| Compound | Symmetry | Method | Remark | Result |
|---|---|---|---|---|
| monoclinic ordered Bi₂Te₂.₅Se₀.₅ | C2/m, no. 12 | r²SCAN+rVV10 | has imaginary modes | wavenumber of the most imaginary phonon mode -49 cm-1 |
| trigonal O₈PdSrV₂ | P3̄m1, no. 164 | r2SCAN | has imaginary modes | wavenumber of the most imaginary phonon mode -90 cm-1; high-frequency edge of the phonon DOS 991 cm-1; ω_LO,max at Γ 991 cm-1 |
| monoclinic AsBiO₅Pb | C2/m, no. 12 | r2SCAN | has imaginary modes | wavenumber of the most imaginary phonon mode -54 cm-1; high-frequency edge of the phonon DOS 877 cm-1; ω_LO,max at Γ 877 cm-1 |
| orthorhombic Ca₂S₅Sn₂ | Cmc2₁, no. 36 | r²SCAN+rVV10 | has imaginary modes | wavenumber of the most imaginary phonon mode -19 cm-1; high-frequency edge of the phonon DOS 405 cm-1; ω_LO,max at Γ 405 cm-1 |
| SrSn2O3 | Pcca | r²SCAN+rVV10 | has imaginary modes | wavenumber of the most imaginary phonon mode -11 cm-1; high-frequency edge of the phonon DOS 567 cm-1; ω_LO,max at Γ 567 cm-1 |
| orthorhombic AsCu₂O₅ | Pnnm, no. 58 | r2SCAN | has imaginary modes | wavenumber of the most imaginary phonon mode -157 cm-1 |
| monoclinic Ba₆O₅Pt | C2/m, no. 12 | r2SCAN | has imaginary modes | wavenumber of the most imaginary phonon mode -22 cm-1; high-frequency edge of the phonon DOS 397 cm-1; ω_LO,max at Γ 397 cm-1 |
| NaFe(SO4)F | C2/c | r²SCAN+U | has imaginary modes | wavenumber of the most imaginary phonon mode -45 cm-1; high-frequency edge of the phonon DOS 1188 cm-1; ω_LO,max at Γ 1188 cm-1 |
| orthorhombic Cu₂O | Imma, no. 74 | r2SCAN | has imaginary modes | wavenumber of the most imaginary phonon mode -24 cm-1 |
| orthorhombic B₂InNbO₆ | Pmn2₁, no. 31 | r2SCAN | has imaginary modes | wavenumber of the most imaginary phonon mode -36 cm-1; high-frequency edge of the phonon DOS 1521 cm-1; ω_LO,max at Γ 1521 cm-1 |
| monoclinic F₈In₂SrTi | P2/m, no. 10 | r²SCAN+U+rVV10 | has imaginary modes | wavenumber of the most imaginary phonon mode -73 cm-1; high-frequency edge of the phonon DOS 686 cm-1; ω_LO,max at Γ 686 cm-1 |
| GaSe2 | Pm | r²SCAN+rVV10 | has imaginary modes | wavenumber of the most imaginary phonon mode -16 cm-1; high-frequency edge of the phonon DOS 300 cm-1; ω_LO,max at Γ 300 cm-1 |
| hexagonal NbSe₂ | P6₃/mmc, no. 194 | r²SCAN+rVV10 | has imaginary modes | wavenumber of the most imaginary phonon mode -83 cm-1; high-frequency edge of the phonon DOS 310 cm-1 |
| orthorhombic O₁₃V₆ | Fmmm, no. 69 | r²SCAN+U | has imaginary modes | wavenumber of the most imaginary phonon mode -592 cm-1 |
| cubic Al₃LuO₈Pb₂ | Pn3̄m, no. 224 | r2SCAN | has imaginary modes | wavenumber of the most imaginary phonon mode -97 cm-1; high-frequency edge of the phonon DOS 1018 cm-1 |
| tetragonal Ba₂Cu₂Nd₂O₁₁Ti₂ | P4/mmm, no. 123 | r2SCAN | has imaginary modes | wavenumber of the most imaginary phonon mode -151 cm-1; high-frequency edge of the phonon DOS 827 cm-1 |
| monoclinic BaCu₃H₂O₁₀V₂ | C2/m, no. 12 | r2SCAN | has imaginary modes | wavenumber of the most imaginary phonon mode -84 cm-1; high-frequency edge of the phonon DOS 2853 cm-1; ω_LO,max at Γ 2853 cm-1 |
| rhombohedral As₂Ca₃O₈ | R3̄m, no. 166 | r2SCAN | has imaginary modes | wavenumber of the most imaginary phonon mode -111 cm-1; high-frequency edge of the phonon DOS 979 cm-1; ω_LO,max at Γ 979 cm-1 |
| elpasolite Cl₆Cs₂KSc | - | r²SCAN+rVV10 | has imaginary modes | wavenumber of the most imaginary phonon mode -24 cm-1; high-frequency edge of the phonon DOS 357 cm-1; ω_LO,max at Γ 357 cm-1 |
| rhombohedral Bi₃Mg₂Nb₃O₁₄ | R3̄m, no. 166 | r2SCAN | has imaginary modes | wavenumber of the most imaginary phonon mode -190 cm-1; high-frequency edge of the phonon DOS 866 cm-1 |
| triclinic BaIrO₄ | P1̄, no. 2 | r2SCAN | has imaginary modes | wavenumber of the most imaginary phonon mode -65 cm-1; high-frequency edge of the phonon DOS 802 cm-1 |
| cubic Ba₂NbNdO₆ | Fm3̄m, no. 225 | r2SCAN | has imaginary modes | wavenumber of the most imaginary phonon mode -131 cm-1; high-frequency edge of the phonon DOS 814 cm-1 |
| panichiite (Cl₆H₈N₂Sn) | - | r²SCAN+rVV10 | has imaginary modes | wavenumber of the most imaginary phonon mode -127 cm-1; high-frequency edge of the phonon DOS 3427 cm-1; ω_LO,max at Γ 3427 cm-1 |
| monoclinic GaO₅SrW | C2/c, no. 15 | r²SCAN+U | has imaginary modes | wavenumber of the most imaginary phonon mode -170 cm-1; high-frequency edge of the phonon DOS 857 cm-1 |